Simulation summary

- aqueous species Cr(C₃H₄N₂)(OH)(H₂O)₄²⁺, octahedral, quartet, ligand bound by 1 ring N, protonated at ring N; ligand, in any protonation state: imidazole: B3LYP-D4/C-PCM with no outer waters harmonic frequency of the highest-energy normal mode 3810 cm-1
- shorted FeCAP made of (001)-oriented Pca21 ZrO₂ and (0001)-oriented, nitrogen-terminated MoN electrodes, 8 cation planes thick, NiAs-type MoN strained to fit the film, abrupt single-domain model, polarization counted from cubic fluorite: TASK on r2SCAN+rVV10 geometries (remark: the same calculation in r2SCAN+rVV10 missed its lab check; the electrode is strained by up to 7.6%; an electrode reconstructed; includes any change in the interface's bonding) switching-induced shift of the electron injection barrier (P away from minus toward the electrode) -1.66 eV
- gaseous TiCl(OMe)2, name: chlorodimethoxotitanium: r2SCAN-D4//ωB97X-D3(BJ) (remark: not checked against measurements; a ground state's spin is unsure) AEA 0.45 eV, first VDE of the corresponding monoanion 0.90 eV
- rutile-type TiO₂ with 2 substitutional Zn on the Ti sublattice and 2 vacancies on the O sublattice per 8-formula-unit cell, lowest arrangement found, stress-free, space group P1, the ideal rutile cell's axes a ≤ b: DFT (PBEsol) (remark: not checked against measurements; the rutile cell is probably only metastable; the cell is polar, so this may be a frozen ferroelectric's response; undoped rutile TiO2 comes out much too soft; includes local shifts around the defects) P_ion (formal charges) 20.2 μC/cm²
- tungsten silicide (W₅Si₃) [I4/mcm], W on the Si site, the 8h Si site: r2SCAN + defect scattering theory (remark: not checked against measurements; spin-orbit coupling would change it) average residual resistivity per at.% over crystal directions, dilute limit 55.2 μΩ cm per at.%, a-axis residual resistivity per atomic percent in the dilute limit 56.7 μΩ cm per at.%, Δρ0,c per at.% in the dilute limit 52.1 μΩ cm per at.%
- clean (110) surface of molybdenum, surface Mo atom (bonded to 10 Mo, and to 2 C of the adsorbate; 0.1 Å above the adsorbate-free surface's top heavy atom) beside the adsorbed product of the step aniline → NHPh* + H* (aniline dissociates at a bond to H), coverage 0.89 per nm²: RPBE ΔSCF on r2SCAN+rVV10 geometries (remark: its lab check passed, but had no case like this; the product may have lower forms) Mo 3d5/2 core-level binding energy (CLBE, Fermi-level reference, aligned to one measured peak) 227.84 eV, Mo 3d5/2 chemical shift referenced to the substrate's own Mo 3d5/2 line -0.06 eV
- zincblende Ge₀.₅Si₀.₅ [F4̄3m], Ca incorporated on the Ge sublattice, ordered model, charge -2, Ca relaxed off the site, no free-carrier scattering: r2SCAN + T-matrix and Boltzmann transport (remark: this method missed its lab check on dopants that give free carriers; the real, disordered material conducts heat much less well; rough, as an atom is too loosely held to be harmonic) number density of defects degrading the 300 K lattice thermal conductivity by 10% 8.3e+17 cm⁻³, number density of defects degrading the 300 K lattice thermal conductivity by 50% 1.5e+19 cm⁻³
- amorphous 2:1:1 indium-gallium-zinc oxide, O atom (bonded to 2 In, 1 Ga and 1 Zn; 3.48 Å from the defect) at an O vacancy (charge +2; the missing O was bonded to 1 In, 1 Ga and 2 Zn; nearest metals Zn at 1.9 Å, Ga at 2.0 Å, In at 2.0 Å, Zn at 2.7 Å and Zn at 3.7 Å): LAK on r2SCAN geometries (remark: such values missed their lab check; a learned potential made the glass; includes a lasting rearrangement of the glass) ¹⁷O QCC (C_Q) -2.08 MHz
- AbA BcB stacking state of parallel-aligned bilayer H-MoTe₂, at -1% biaxial strain, sites lettered from the bottom, anions in capitals: HSE06 on r2SCAN+rVV10 geometries (remark: not checked against measurements) ΔEVB at K (two highest valence bands) 54 meV, ΔV (electrostatic potential averaged over atomic sites, top layer − bottom layer) -44.3 mV
- amorphous 3:1:2 indium-gallium-zinc oxide, In atom (bonded to 6 O at 2.18 to 2.30 Å), defect-free, quenched sample 2: r2SCAN with semicore states (remark: such values missed their lab check, which had only other elements; a learned potential made the glass) ¹¹⁵In C_Q -84 MHz
- amorphous In-Ga-Zn oxide (In:Ga:Zn = 1:3:2), Ga atom (bonded to 4 O; 3.64 Å from the defect) at interstitial H (charge +1; as a hydroxyl; nearest metals Ga at 2.3 Å, Zn at 2.7 Å, In at 2.7 Å, Ga at 2.9 Å and In at 2.9 Å): r2SCAN meta-GGA (remark: not checked against measurements; a learned potential made the glass; without the cell's charged background, about 0.2 eV higher per unit of positive charge; with the core hole its sign may differ) initial-state Ga 1s core-level binding energy shift relative to the Ga average in the defect-free film -0.13 eV, Ga 1s binding energy shift without final-state effects, relative to the same atom in the absence of the defect 0.07 eV
- Sb adatom on free-standing monolayer h-BN: HSE06 hybrid DFT (remark: lacks dispersion, which matters here; such sites, shapes and spins missed their lab check) distance from Sb to the nearest N atom, charge state q = 0 4.36 Å, Bader charge of Sb for the defect in charge state 0 0.01 e
- V_O + N near the interface of a-HfO₂ on a-InGaZn₄O₇, 0.9 Å into the amorphous InGaZn4O7 from interface 2: r2SCAN meta-GGA (remark: one site in one model; includes a wider rearrangement of the stack; not checked against measurements) energy gain on capture of a free N atom (positive if bound) without change of the charge state +1 4.24 eV, nitrogen binding energy (positive when bound, relative to the free atom) for a midgap Fermi level in amorphous InGaZn₄O₇ 6.10 eV
- Ga-Zn-O in the amorphous phase (Ga:Zn at. ratio 1:1), Zn atom (bonded to 4 O; 3.55 Å from the defect) at an O vacancy holding two H (charge 0; as two H on metals; the missing O was bonded to 2 Ga and 1 Zn; nearest metals Ga at 1.8 Å, Zn at 1.9 Å, Ga at 2.2 Å, Zn at 3.2 Å and Ga at 3.2 Å): r2SCAN meta-GGA (remark: not checked against measurements; a learned potential made the glass; with the core hole its sign may differ) initial-state Zn 1s core-level binding energy shift relative to the Zn average in the defect-free film -0.35 eV, Zn 1s binding energy shift without final-state effects, relative to the same atom in the absence of the defect -0.01 eV
- isolated neutral C–W atom pair, lowest electronic state found, relative to the separate atoms: scalar-relativistic Hartree-Fock (remark: not checked against measurements; lacks spin-orbit coupling, which matters here) pair potential V(r) at r = 1.4 Å 2.767 eV, pair potential V(r) at r = 1.5 Å 0.784 eV
- In-Ga-O in the amorphous phase (In:Ga at. ratio 3:1), O atom (bonded to 4 In at 2.11 to 2.34 Å), defect-free, quenched sample 4: LAK on r2SCAN geometries (remark: such values missed their lab check; a learned potential made the glass) ¹⁷O QCC (C_Q) 2.85 MHz
- gaseous SiF3(NH2), name: aminotrifluorosilane: binary-encounter-Bethe (BEB) theory on Hartree-Fock orbitals with an ωB97M-V threshold (remark: not checked against measurements) Maxwell-averaged electron ionisation rate coefficient ⟨σv⟩ at Te = 2 eV 4.1e-17 m³/s, Maxwell-averaged electron ionisation rate coefficient ⟨σv⟩ at Te = 3 eV 4.4e-16 m³/s, Maxwell-averaged electron ionisation rate coefficient ⟨σv⟩ at Te = 5 eV 4e-15 m³/s, Maxwell-averaged electron ionisation rate coefficient ⟨σv⟩ at Te = 10 eV 3e-14 m³/s
- CNH* -> CN* + H* on δ-Ni₂Si(100) with Ni termination, in the b < a < c setting: harmonic transition-state theory on RPBE//rev-vdW-DF2 log10 of the forward rate constant in s⁻¹ at 200 °C 5.3, log10 of the forward rate constant in s⁻¹ at 300 °C 6.7, log10 of the forward rate constant in s⁻¹ at 400 °C 7.7, log10 of the site-normalized backward rate constant in s⁻¹ at unit coverages, 300 °C 4.2
- amorphous SiO2 of ordinary density, built by bond switching, reaction Si-O + NH3 → Si-NH2 + H-O of one molecule with one Si-O bond, at one 1.64 Å bond picked for a low product, with the attacked Si bonded to 4 O, and the leaving O to 2 Si at an angle of 143° to the bond, with the molecule beside it, before it reacts: r2SCAN+rVV10 (remark: the glass is a bond-switching model) net atomic charge on the attacked Si (Bader) 3.26 e, Bader charge q(O) of the leaving atom -1.63 e, net atomic charge of the molecule's N from Bader analysis -1.20 e, QTAIM charge of the transferred H atom 0.41 e
- Ti at the Σ3(112)[11̄0] symmetric tilt GB in fcc Al, substituting for Al, 5.12 solute atoms per nm²: r2SCAN meta-GGA (remark: the solute changed the boundary's structure) minimum Ti–Al separation 2.73 Å, d_min(Ti-Ti) 2.82 Å, additional expansion perpendicular to the boundary plane vs. the clean boundary -0.27 Å
- (110) face of bare tungsten, ordered monolayer of the amine C4H11N (R-NH2 → RNH2*, R = butyl), 3.54 molecules per nm², 1 per cell: rev-vdW-DF2 (remark: not checked against measurements) grafting energy per molecule from the vapour onto the ungrafted surface (favourable when negative) -1.47 eV, grafting energy per unit area from the vapour onto the ungrafted surface (negative = favourable) -5.2 eV/nm², work function Φ of the uncoated substrate 5.06 eV
- clean (0001) surface of ruthenium, Al atom (in C4H10AlO; bonded to O and C, and to 2 Ru of the surface) of reacted AlMe2(OiPr) (split into C4H10AlO (on Ru) and CH3 (on Ru)), coverage 0.99 per nm²: r2SCAN ΔSCF on r2SCAN+rVV10 geometries (remark: not checked against measurements; other products may be lower) core-level Al 2p3/2 binding-energy shift (relative to Al bonded to O and 2 C in gaseous AlMe2(OiPr), after adding the adsorbate-free surface's work function) -1.89 eV, initial-state part of the Al 2p3/2 shift (relative to Al bonded to O and 2 C in gaseous AlMe2(OiPr), after adding the adsorbate-free surface's work function) 1.29 eV, final-state (screening) part of the Al 2p3/2 shift (relative to Al bonded to O and 2 C in gaseous AlMe2(OiPr), after adding the adsorbate-free surface's work function) -3.18 eV
- H₃PO₄-mediated Si–O bond scission in the SiO₂ model cluster SiF₃-OSi(OH)₃ in water, 3 further explicit waters, etchant at 1 mol/L, associative path: r2SCAN-D4/SMD//B3LYP-D4 (remark: this method missed its lab check) ΔG‡ of TS4 (H transfer) measured from the separated reactants at 25 °C 32.2 kJ mol⁻¹, free energy ΔG of the fourth reaction intermediate referenced to infinitely separated reactants (adduct, 25 °C) 29.7 kJ mol⁻¹, Gibbs free energy of the fifth transition state (Si–O bond cleavage) relative to the separated reactants at 25 °C 34.1 kJ mol⁻¹, ΔG(separated reactants → product complex) at 25 °C 4.9 kJ mol⁻¹
- gaseous MoCl4(SMe), name: tetrachloro(methanethiolato)molybdenum: ωB97M-V//ωB97X-D3(BJ) (remark: not checked against measurements) AEA 3.98 eV
- an isolated pair of neutral B and Ge atoms, lowest electronic state found: scalar-relativistic r2SCAN highest occupied molecular orbital (HOMO) energy at r = 0.8 Å -7.52 eV, highest occupied molecular orbital (HOMO) energy at r = 0.9 Å -7.27 eV, highest occupied molecular orbital (HOMO) energy at r = 1 Å -6.93 eV, highest occupied molecular orbital (HOMO) energy at r = 1.1 Å -6.56 eV, highest occupied molecular orbital (HOMO) energy at r = 1.2 Å -6.68 eV, highest occupied molecular orbital (HOMO) energy at r = 1.3 Å -6.28 eV
- SrCp2 adsorbed on bare Cu(111), coverage 1.14 per nm², intact: rev-vdW-DF2 shortest Sr(adsorbate)-Cu(surface) bond length 3.15 Å
- C2/m CuAl(010) / 4 atomic planes of hcp Ru(0001) / C2/m CuAl(010) junction, listed from the bottom up, matched at 1:11:1 surface cells, strained by up to 3.5%, each crystal's close-packed rows turned from the last one's by 5° then 5°: r2SCAN meta-GGA (remark: an idealized interface) net Q_Bader/A of the bottom CuAl 8.4 e/nm², areal Bader charge density of the Ru -16.9 e/nm², areal net Bader charge of the upper CuAl 8.5 e/nm²
- (001) face of bare monoclinic HfO₂, ordered monolayer of the thiol C11H24S (R-SH → RS* + H*, R = undecyl, H* on a surface anion): optB88-vdW on rev-vdW-DF2 geometries (remark: this kind of calculation missed its lab check; at one density or more, includes a rearrangement of the surface) molecular surface concentration (2.53 or 3.79, whichever has the lower energy per molecule) 3.79 molecules/nm²
- wurtzite AlN doped with Zr (12.5% of cation sites), charge-compensated by cation vacancies (4.17% of cation sites), stress-free, one quasi-random Al40Zr6N48 cell: r2SCAN meta-GGA (remark: the same calculation in r2SCAN+rVV10 missed its lab check) electromechanical coupling coefficient k_t² 13.8 %
- reaction Ti(CH3CH(CH2)CH3)I3* + H* → TiI3* + CH3CH(CH3)CH3* on Al-terminated γ-TiAl(110): r2SCAN+rVV10//rev-vdW-DF2 (remark: the same calculation in rev-vdW-DF2 missed its lab check; the energy of spin polarization is rev-vdW-DF2's; a lower path, on which other bonds change too, may exist; the slab's lower magnetic state isn't used) Ea relative to separately adsorbed reactants 1.64 eV
- amorphous 2:1:3 indium-gallium-zinc oxide, Zn atom (bonded to 4 O; 3.47 Å from the defect) at an O vacancy holding one H (charge +1; as H on metal; the missing O was bonded to 2 In and 1 Zn; nearest metals Zn at 1.8 Å, In at 2.0 Å, In at 2.3 Å, In at 3.3 Å and Zn at 3.5 Å): r2SCAN meta-GGA (remark: such values missed their lab check; a learned potential made the glass) ⁶⁷Zn NQCC (C_Q) -15.2 MHz, quadrupole asymmetry parameter η 0.64
- amorphous In-Ga-Zn oxide (In:Ga:Zn = 2:3:1), In atom (bonded to 5 O; to 6 O without the defect; 2.33 Å from the defect) at an O vacancy (charge 0; the missing O was bonded to 2 In and 1 Ga; nearest metals In at 2.2 Å, In at 2.3 Å, Ga at 2.9 Å, In at 3.0 Å and Zn at 3.4 Å): r2SCAN meta-GGA (remark: not checked against measurements; a learned potential made the glass; it may ionize in a larger cell; with the core hole its sign may differ) initial-state In 1s core-level binding energy shift relative to the In average in the defect-free film 0.36 eV, In 1s binding energy shift without final-state effects, relative to the same atom in the absence of the defect 0.42 eV